Computed values

Within DD-r²SCAN, a Ta substitutional on Hf (Ta_Hf) in ordered Hf0.5Zr0.5O2 (space group Pc) (spin magnetic moments of 2 and 1 μB in charge states -1 and -2, respectively) (remark: one charge is never the lowest (negative U); from an extrapolated curve; such values missed their lab check) is found to have a ΔE_rel at q = -2, initial geometry q = -1 of 1.57 eV and a Huang–Rhys factor S for relaxation in charge state -2 from the geometry of charge state -1 of 60. Mg on Si's site next to interstitial C in 4H-SiC (space group P63mc) (on the quasi-cubic site of Si, net spin 1 μB at charge -1 and 0 μB at charge -2) was studied in HISS (remark: such values missed their lab check), where its ΔE_rel at q = -1, initial geometry q = -2 equals 0.59 eV, its Huang–Rhys factor S for relaxation in charge state -1 from the geometry of charge state -2 equals 7.5, its effective phonon energy ħΩ in charge state -1, along the -1/-2 configuration coordinate equals 74 meV, its ΔE_rel at q = -2, initial geometry q = -1 equals 0.59 eV, its Huang–Rhys factor S for relaxation in charge state -2 from the geometry of charge state -1 equals 7.4 and its effective phonon energy ħΩ in charge state -2, along the -1/-2 configuration coordinate equals 75 meV. Within HSE06, a Zn dopant on a B site in zinc-blende BP (remark: unreliable, as a larger cell changes the relaxation energy greatly; not checked against measurements) is found to have a Franck–Condon shift for electron capture at charge 0 of 0.18 eV. The Ca–vacancy complex (Ca_Al–V_N) in wurtzite aluminium nitride (spin magnetic moments of 0 and 1 μB in charge states 0 and -1, respectively) was studied in r2SCAN (remark: such values missed their lab check), where its ΔE_rel at q = 0, initial geometry q = -1 equals 0.80 eV, its Huang–Rhys factor S for relaxation in charge state 0 from the geometry of charge state -1 equals 15, its effective phonon energy ħΩ in charge state 0, along the 0/-1 configuration coordinate equals 46 meV, its ΔE_rel at q = -1, initial geometry q = 0 equals 0.78 eV, its Huang–Rhys factor S for relaxation in charge state -1 from the geometry of charge state 0 equals 14 and its effective phonon energy ħΩ in charge state -1, along the 0/-1 configuration coordinate equals 47 meV. Within HSE06, a vacancy of Se in zinc-blende ZnSe (space group F-43m) (net spin 1 μB at charge +1 and 0 μB at charge 0) (remark: one charge is never the lowest (negative U); such values missed their lab check) is found to have a ΔE_rel at q = 0, initial geometry q = +1 of 1.25 eV. Fe on Y's site in cubic Y2O3 (space group Ia-3) (on the Y site with 6 O neighbours at a mean 2.28 Å, net spin 3 μB at charge +2 and 4 μB at charge +1) was studied in DD-r²SCAN (remark: such values missed their lab check), where its ΔE_rel at q = +2, initial geometry q = +1 equals 0.98 eV, its Huang–Rhys factor S for relaxation in charge state +2 from the geometry of charge state +1 equals 22, its effective phonon energy ħΩ in charge state +2, along the +2/+1 configuration coordinate equals 38 meV, its ΔE_rel at q = +1, initial geometry q = +2 equals 1.22 eV, its Huang–Rhys factor S for relaxation in charge state +1 from the geometry of charge state +2 equals 30 and its effective phonon energy ħΩ in charge state +1, along the +2/+1 configuration coordinate equals 36 meV. Within DD-r²SCAN, the Ba–F complex (Ba_Hf–F_O) in monoclinic hafnium(IV) oxide (space group P21/c) (O site, CN = 3 (Hf), d_avg = 2.08 Å, M = 1 μB (q = 0), 0 μB (q = -1)) (remark: one charge is never the lowest (negative U); such values missed their lab check) is found to have a ΔE_rel at q = 0, initial geometry q = -1 of 1.31 eV, a Huang–Rhys factor S for relaxation in charge state 0 from the geometry of charge state -1 of 55, an effective phonon energy ħΩ in charge state 0, along the 0/-1 configuration coordinate of 20 meV, a ΔE_rel at q = -1, initial geometry q = 0 of 1.70 eV, a Huang–Rhys factor S for relaxation in charge state -1 from the geometry of charge state 0 of 69 and an effective phonon energy ħΩ in charge state -1, along the 0/-1 configuration coordinate of 22 meV. The O–O complex (O_i–O_i) in beta-trisilicon tetranitride (space group P63/m) (total magnetic moment 0 μB for q = -2 and 1 μB for q = -3, metastable configuration at q = -2) was studied in HISS (remark: a lower electronic state was found; one charge is never the lowest (negative U); the pair isn't bound at some charges; from an extrapolated curve; such values missed their lab check), where its ΔE_rel at q = -3, initial geometry q = -2 equals 4.47 eV and its Huang–Rhys factor S for relaxation in charge state -3 from the geometry of charge state -2 equals 100. Within r2SCAN, a vanadium substitutional on Hf in zircon-type hafnium(IV) silicate (spin magnetic moments of 1 and 2 μB in charge states 0 and -1, respectively) (remark: such values missed their lab check) is found to have a ΔE_rel at q = 0, initial geometry q = -1 of 1.03 eV, a Huang–Rhys factor S for relaxation in charge state 0 from the geometry of charge state -1 of 22, an effective phonon energy ħΩ in charge state 0, along the 0/-1 configuration coordinate of 38 meV, a ΔE_rel at q = -1, initial geometry q = 0 of 1.21 eV, a Huang–Rhys factor S for relaxation in charge state -1 from the geometry of charge state 0 of 30 and an effective phonon energy ħΩ in charge state -1, along the 0/-1 configuration coordinate of 34 meV. Within r2SCAN, the Bi–Si complex (Bi_Si–Si_i) in diamond cubic elemental silicon (space group Fd-3m) (total magnetic moment 1 μB for q = +2 and 0 μB for q = +1, metastable configuration at q = +2) (remark: one charge is never the lowest (negative U); the pair isn't bound at some charges; such values missed their lab check) is found to have a ΔE_rel at q = +2, initial geometry q = +1 of 0.42 eV. Within DD-r²SCAN, an As substitutional on Zr (As_Zr) in monoclinic zirconium(IV) oxide (spin magnetic moments of 0 and 1 μB in charge states +1 and 0, respectively) (remark: one charge is never the lowest (negative U); such values missed their lab check) is found to have a ΔE_rel at q = +1, initial geometry q = 0 of 2.15 eV and a ΔE_rel at q = 0, initial geometry q = +1 of 2.22 eV. Interstitial F in CaF2 (space group Fm-3m) (net spin 0 μB at charge +1 and 1 μB at charge 0) was studied in HSE06 (remark: the spin is unsure; may be a broken-symmetry spin state; such values missed their lab check), where its ΔE_rel at q = +1, initial geometry q = 0 equals 1.50 eV and its ΔE_rel at q = 0, initial geometry q = +1 equals 2.78 eV. Within DD-r²SCAN, the Li–Sn complex (Li_Zn–Sn_In) in indium gallium zinc oxide (space group P2/m) (cation-ordered model, 6-fold O-coordinated In site, mean neighbour distance 2.19 Å, spin moment 1 μB at charge +1 and 0 μB at charge 0, higher-energy local minimum at charge +1) (remark: the pair isn't bound at some charges; from an extrapolated curve; such values missed their lab check) is found to have a ΔE_rel at q = +1, initial geometry q = 0 of 1.04 eV and a Huang–Rhys factor S for relaxation in charge state +1 from the geometry of charge state 0 of 30. An Al substitutional on Ti (Al_Ti) in anatase titanium(IV) oxide (space group I41/amd) (spin magnetic moments of 2 and 1 μB in charge states +1 and 0, respectively) was studied in HSE06 (remark: the same atoms are lower as another defect; from an extrapolated curve; such values missed their lab check), where its ΔE_rel at q = +1, initial geometry q = 0 equals 1.05 eV and its Huang–Rhys factor S for relaxation in charge state +1 from the geometry of charge state 0 equals 24. Within r2SCAN, a Sn substitutional on Zn (Sn_Zn) in wurtzite zinc monoxide (spin magnetic moments of 0 and 1 μB in charge states +2 and +1, respectively) (remark: one charge would lose its carrier to a band; depends on the cell's size; such values missed their lab check) is found to have a ΔE_rel at q = +2, initial geometry q = +1 of 0.33 eV, a Huang–Rhys factor S for relaxation in charge state +2 from the geometry of charge state +1 of 6.1, an effective phonon energy ħΩ in charge state +2, along the +2/+1 configuration coordinate of 40 meV, an effective phonon energy ħΩ in charge state +1, along the +2/+1 configuration coordinate of 26 meV and a spectral width of the emission at T = 0 K (h⁺ capture, initial q = +1) of 0.35 eV. Within r2SCAN, F on O's site next to interstitial H in alpha-Al2O3 (space group R-3c) (net spin 1 μB at charge -1 and 0 μB at charge -2, in a metastable form at charge -1) (remark: one charge is never the lowest (negative U); it has rearranged away from the named sites; such values missed their lab check) is found to have a ΔE_rel at q = -1, initial geometry q = -2 of 2.13 eV, a Huang–Rhys factor S for relaxation in charge state -1 from the geometry of charge state -2 of 52, an effective phonon energy ħΩ in charge state -1, along the -1/-2 configuration coordinate of 36 meV, an effective phonon energy ħΩ in charge state -2, along the -1/-2 configuration coordinate of 43 meV and a spectral width of the emission at T = 0 K (h⁺ capture, initial q = -2) of 0.77 eV. Within HSE06, Te on As's site next to a vacancy of As in zinc-blende GaAs (space group F-43m) (net spin 1 μB at charge +1 and 0 μB at charge 0) (remark: one charge is never the lowest (negative U); from an extrapolated curve; such values missed their lab check) is found to have a ΔE_rel at q = +1, initial geometry q = 0 of 0.42 eV. The Al–P complex (Al_Ga–P_N) in wurtzite gallium mononitride (spin magnetic moments of 1 and 0 μB in charge states +1 and 0, respectively) was studied in HSE06 (remark: the pair isn't bound at some charges; from an extrapolated curve; such values missed their lab check), where its ΔE_rel at q = +1, initial geometry q = 0 equals 0.35 eV and its Huang–Rhys factor S for relaxation in charge state +1 from the geometry of charge state 0 equals 7.7. Within HISS, a F interstitial defect (F_i) in α-quartz silicon(IV) oxide (total magnetic moment 0 μB for q = +1 and 1 μB for q = 0, metastable configuration at q = +1) (remark: the same atoms are lower as another defect; from an extrapolated curve; such values missed their lab check) is found to have a ΔE_rel at q = +1, initial geometry q = 0 of 4.22 eV. Within HISS, Cu on Si's site in Si2N2O (space group Cmc21) (net spin 4 μB at charge +1 and 3 μB at charge 0) (remark: such values missed their lab check) is found to have a ΔE_rel at q = +1, initial geometry q = 0 of 0.94 eV, a Huang–Rhys factor S for relaxation in charge state +1 from the geometry of charge state 0 of 15, an effective phonon energy ħΩ in charge state +1, along the +1/0 configuration coordinate of 52 meV, a ΔE_rel at q = 0, initial geometry q = +1 of 1.00 eV, a Huang–Rhys factor S for relaxation in charge state 0 from the geometry of charge state +1 of 15 and an effective phonon energy ħΩ in charge state 0, along the +1/0 configuration coordinate of 59 meV. Within DD-r²SCAN, a Fe substitutional on Mg (Fe_Mg) in rock-salt magnesium monoxide (spin magnetic moments of 4 and 3 μB in charge states 0 and -1, respectively) (remark: such values missed their lab check) is found to have a ΔE_rel at q = 0, initial geometry q = -1 of 1.32 eV, a Huang–Rhys factor S for relaxation in charge state 0 from the geometry of charge state -1 of 17, an effective phonon energy ħΩ in charge state 0, along the 0/-1 configuration coordinate of 72 meV, a ΔE_rel at q = -1, initial geometry q = 0 of 1.30 eV, a Huang–Rhys factor S for relaxation in charge state -1 from the geometry of charge state 0 of 17 and an effective phonon energy ħΩ in charge state -1, along the 0/-1 configuration coordinate of 71 meV. Bi on Ge's site next to P on Ge's site in diamond-cubic Ge (space group Fd-3m) (net spin 0 μB at charge +2 and 1 μB at charge +1) was studied in r2SCAN (remark: one charge is never the lowest (negative U); the pair isn't bound at some charges; such values missed their lab check), where its ΔE_rel at q = +2, initial geometry q = +1 equals 0.17 eV, its Huang–Rhys factor S for relaxation in charge state +2 from the geometry of charge state +1 equals 12, its effective phonon energy ħΩ in charge state +2, along the +2/+1 configuration coordinate equals 14 meV and its effective phonon energy ħΩ in charge state +1, along the +2/+1 configuration coordinate equals 10 meV. Within DD-r²SCAN, interstitial O in hexagonal La2O3 (space group P-3m1) (net spin 0 μB at charge 0 and 1 μB at charge -1, in a metastable form at charge -1) (remark: one charge is never the lowest (negative U); from an extrapolated curve; such values missed their lab check) is found to have a ΔE_rel at q = -1, initial geometry q = 0 of 1.02 eV and a Huang–Rhys factor S for relaxation in charge state -1 from the geometry of charge state 0 of 31. Within r2SCAN, an Ag substitutional on Ti (Ag_Ti) in tetragonal strontium titanium trioxide (spin magnetic moments of 0 and 1 μB in charge states +1 and 0, respectively) (remark: the same atoms are lower as another defect; one charge is never the lowest (negative U); depends on the cell's size; may include a distortion of the host itself; such values missed their lab check) is found to have a ΔE_rel at q = +1, initial geometry q = 0 of 0.80 eV, a Huang–Rhys factor S for relaxation in charge state +1 from the geometry of charge state 0 of 18, an effective phonon energy ħΩ in charge state +1, along the +1/0 configuration coordinate of 32 meV, a ΔE_rel at q = 0, initial geometry q = +1 of 0.94 eV, a Huang–Rhys factor S for relaxation in charge state 0 from the geometry of charge state +1 of 21 and an effective phonon energy ħΩ in charge state 0, along the +1/0 configuration coordinate of 35 meV. A Ni substitutional on B (Ni_B) in zinc-blende boron nitride (spin magnetic moments of 2 and 3 μB in charge states +1 and 0, respectively) was studied in r2SCAN (remark: such values missed their lab check), where its ΔE_rel at q = +1, initial geometry q = 0 equals 0.28 eV, its Huang–Rhys factor S for relaxation in charge state +1 from the geometry of charge state 0 equals 2.6, its effective phonon energy ħΩ in charge state +1, along the +1/0 configuration coordinate equals 81 meV, its ΔE_rel at q = 0, initial geometry q = +1 equals 0.31 eV, its Huang–Rhys factor S for relaxation in charge state 0 from the geometry of charge state +1 equals 2.8 and its effective phonon energy ħΩ in charge state 0, along the +1/0 configuration coordinate equals 90 meV. Zr on Ga's site next to a vacancy of Ga in β-Ga2O3 (space group C2/m) (on the Ga site with 4 O neighbours at a mean 1.84 Å and the Ga site with 4 O neighbours at a mean 1.84 Å, net spin 2 μB at charge +2 and 1 μB at charge +1) was studied in r2SCAN (remark: the same atoms are lower as another defect; one charge is never the lowest (negative U); the spin is unsure; the pair isn't bound at some charges; from an extrapolated curve; such values missed their lab check), where its ΔE_rel at q = +2, initial geometry q = +1 equals 1.17 eV. A Rh substitutional on Sn (Rh_Sn) in rutile tin(IV) oxide (space group P42/mnm) (spin magnetic moments of 1 and 0 μB in charge states 0 and -1, respectively) was studied in HISS (remark: such values missed their lab check), where its ΔE_rel at q = 0, initial geometry q = -1 equals 0.76 eV, its Huang–Rhys factor S for relaxation in charge state 0 from the geometry of charge state -1 equals 11, its effective phonon energy ħΩ in charge state 0, along the 0/-1 configuration coordinate equals 63 meV, its ΔE_rel at q = -1, initial geometry q = 0 equals 0.78 eV, its Huang–Rhys factor S for relaxation in charge state -1 from the geometry of charge state 0 equals 11 and its effective phonon energy ħΩ in charge state -1, along the 0/-1 configuration coordinate equals 64 meV. Within HSE06, a Ni interstitial defect (Ni_i) in ordered AlSb0.75As0.25 (space group P-43m) (ordered alloy) (remark: a lower state may be missing; unreliable, as a larger cell changes the relaxation energy greatly; this method missed its lab check on levels) is found to have a lattice relaxation energy for hole capture by the 0 charge state of 0.50 eV. Within DD-r²SCAN, a vacancy of Sc in cubic Sc2O3 (space group Ia-3) (on the Sc site with 6 O neighbours at a mean 2.12 Å, net spin 0 μB at charge -1 and 1 μB at charge -2, in a metastable form at charge -2) (remark: one charge is never the lowest (negative U); a lower electronic state was found; such values missed their lab check) is found to have a ΔE_rel at q = -1, initial geometry q = -2 of 2.79 eV and a ΔE_rel at q = -2, initial geometry q = -1 of 4.34 eV.